Q: What does r²SCAN+rVV10 give for polar orthorhombic (Pca21) Hf0.5Zr0.5O2 with Ca on 6.25% of the cation sites and compensating vacancies on 3.12% of the O sites ((111) film at 0% biaxial strain, one quasi-random Hf15Zr15Ca2O62 cell, uniform polarization reversal with oxygen crossing the cation planes, through Pbcm)?
A: The transition-state cell volume normalized per cation site is 33.40 Å^3 and the calculated band gap (at the transition state) is 3.76 eV.

Q: What does rev-vdW-DF2//r²SCAN+rVV10 give for the reaction Zn(C2H5)2(g) → ZnC2H5* + C2H5* (dissociative adsorption; ZnC2H5 goes to the As atom and C2H5 to the Ga atom) at a threefold atom at the trench's edge and the dimer atom that it bears (bare Ga and bare As) on clean (001) surface of GaAs in the β2(2×4) structure (A = 2.55 nm² per surface cell) (remark: not checked against measurements)?
A: The reactant adsorption energy (negative if bound) is -0.78 eV and the energy change on going from the separated reactants to the product is -1.31 eV.

Task: estimate the LAK on r²SCAN geometries result for an H atom (neighbours Zn at 1.67 Å (which has 3 O), Zn at 2.00 Å (4 O); nearest O at 2.68 and 2.69 Å) at an O vacancy holding one H (charge 0; as H on metal; the missing O was bonded to 1 In and 3 Zn; nearest metals Zn at 2.0 Å, Zn at 2.0 Å, In at 2.2 Å, Zn at 2.8 Å and In at 3.0 Å) in amorphous In-Ga-Zn-O (In:Ga:Zn = 3:1:1) (remark: a learned potential made the glass; it may ionize in a larger cell; this form is never the stable one in HSE06).
Answer: s-projected atomic spin population (PAW sphere) 0.022 electrons

Task: estimate the ωB97X-D3(BJ) result for the reactant complex of the gas-phase ligand exchange MoHCp(CO)3 + Al(CH3)3 → MoH(CH3)(CO)3 + Al(CH3)2Cp (singlet).
Answer: length of the Mo–C bond that is cleaved in the reaction 2.30 Å, Mayer bond order for the molybdenum–carbon bond that undergoes cleavage in the reaction 2.13, length of the Al–C bond that is cleaved in the reaction 1.97 Å, Mayer bond order for the aluminum–carbon bond that undergoes cleavage in the reaction 1.06, distance between the Mo and C atoms that become bonded in the reaction 4.07 Å and Mo–C Mayer BO (bond made in the reaction) 0.00

Q: What does r²SCAN+rVV10 give for tetragonal (P42/nmc) Hf0.75Zr0.25O2 doped with 6.25 at.% Ti (cation basis) (fully relaxed, single Hf23Zr7Ti2O64 SQS) (remark: the tetragonal cell is distorted, and is tetragonal only on average)?
A: The theoretical density is 9.183 g/cm³.

Task: estimate the PBEsol on HSE06 geometries result for the Si(Zr)–La(Zr) pair in monoclinic zirconia (charge 0, spin 1/2, about C1 symmetry, nucleus: Zr with 7 O at 2.03 to 2.24 Å, 2.22 Å from the atom with the most spin) (remark: a lower, rearranged state exists).
Answer: CQ(⁹¹Zr) 29.8 MHz and site spin magnetisation (Voronoi-cell integration) -0.007 electrons

Q: What does ωB97M-V/SMD//B3LYP-D4 give for aqueous-phase Al–N bond scission by HF + H3O⁺ in the AlN model cluster Al(OH)F(H2O)-NHAl(OH)2(H2O) (extra explicit H2O: 3, etchant: 1 mol/L, preassociated, pathway: metal binds incoming ligand first) (remark: this method missed its lab check; the change with temperature is unreliable; the metal has fewer neighbors than in many solids, so may react far more easily than its film; the metal may hold too few waters; ωB97M-V's barriers on metals are below measured ones; forms with a further bridge, which can be much lower, were left out)?
A: The overall free-energy barrier ΔG‡ (80 °C, largest climb from the reactants or any earlier minimum) is 54.0 kJ mol⁻¹ and the common logarithm of the transition-state theory (TST) rate per bond per second with 1 molar pre-associated etchant at 80 °C is 4.9.

Q: What does TASK give for a substitutional silicon defect (Si_C) near the SiO2-on-SiC interface (4H polytype, (11-20) plane) (in 4H-SiC, 0.5 Å from interface 1, site coordinated by 4 Si) (remark: one site in one model; one charge is only metastable; includes a wider rearrangement of the stack; involves a charge that breaks a bond of the interface's own; the same calculation in HSE06 missed its lab check)?
A: The E(+2/+1) − EV in terms of the 4H-SiC valence band edge is -0.44 eV.

Task: estimate the DFT (r2SCAN) result for a free-standing 1.07 nm diameter [001] nanowire of IrSi (Pnma) (40 atoms per repeat, as Ir20Si20) (remark: this method missed its lab check on elements' work functions).
Answer: Φ 4.83 eV

Task: estimate the DD-r²SCAN result for the Fe(i)–In(Si) pair in diamond cubic silicon (lowest-energy configuration for each charge state).
Answer: lowest principal value of the force dipole tensor at defect charge q = +1, Fermi level at the top of the valence band (positive when it dilates the crystal) 7.1 eV, median eigenvalue of Pij for q = +1 and EF = Ev (positive = lattice expansion) 11.9 eV and highest elastic dipole principal value for the defect with charge +1, Fermi level at the top of the valence band (expansion positive) 12.4 eV

Task: estimate the PBEsol + harmonic transition-state theory on rescaled r²SCAN geometries and vibrations result for F(i) diffusion in gold (Fm-3m) (remark: not checked against measurements; most of the impurity would be trapped at vacancies, so a measured diffusivity would be lower).
Answer: base-10 logarithm of the diffusivity D (m²/s) at 100 °C -11.8, base-10 logarithm of the diffusivity D (m²/s) at 400 °C -9.5, base-10 logarithm of the diffusivity D (m²/s) at 800 °C -8.4, activation energy for diffusion from the Arrhenius slope at 400 °C 0.39 eV and log10 of the diffusion pre-exponential factor D0 (m²/s) at 400 °C -6.6

Q: What does r²SCAN+rVV10 give for the reaction SiH3* + H* → SiH2* + H2(g) (elimination from an adsorbed fragment; the group's H leaves with the other site's H) at an atom of a step's edge and a top atom bonded to it (C-SiH3 and Si-H) on otherwise H-covered 4H-SiC(0001) with bilayer steps (2.62 nm² cell) (remark: not checked against measurements)?
A: The reaction energy including product desorption is 1.85 eV, the reaction energy to the adsorbed products, before desorption is 1.83 eV and the desorption energy E_des (gaseous product) is 0.03 eV.

Task: estimate the rev-vdW-DF2 result for the band of the bend of NH bonded to two Si (the higher in wavenumber of 2 such; one mode per cell) at the reacting site after the step Ru(chd)(CO)3 → Ru(chd)(CO)2* + CO (chd = 1,3-cyclohexadiene) on NH2/NH-terminated β-Si3N4(0001) (6.0 NH2 nm⁻², 6.0 NH nm⁻²) (in-plane cell area of 1.5 nm²) (remark: not checked against measurements; the product may have lower forms).
Answer: IR band intensity per simulation cell (electric field along the surface normal) 8.8 km/mol

Task: estimate the DFT (r2SCAN) result for V(O) in cubic ceria (charge +2, atom: O with 4 Ce at 2.30 to 2.50 Å, 2.5 Å from the defect).
Answer: O Bader charge q (ground state) -1.22 e and shift in the QTAIM atomic charge of O from its value in the defect-free crystal -0.03 e

Task: estimate the rev-vdW-DF2 result for Al(CH3)I2* → AlI2* + CH3* on aluminum-terminated D0₂₃-phase ZrAl3(110).
Answer: length of the breaking Al-C bond in the transition state 2.52 Å, magnitude of the TS imaginary frequency with the slab atoms held fixed 99 cm⁻¹, net Bader charge on the adsorbate in the activated complex -1.30 e and zero-point vibrational energy correction to the forward reaction barrier -0.02 eV

Task: estimate the DD-PBE0 on HSE06 geometries result for the Sn(Hf)–N(O) pair in monoclinic hafnium oxide (P2_1/c) (charge 0, spin 1/2, on the O site with 3 Hf at a mean 2.08 Å, about C1 symmetry, nucleus: Hf with 6 O at 2.03 to 2.23 Å and 1 N at 2.16 Å, 2.16 Å from the atom with the most spin) (remark: this charge is never the stable one).
Answer: site spin magnetisation (Voronoi-cell integration) -0.002 electrons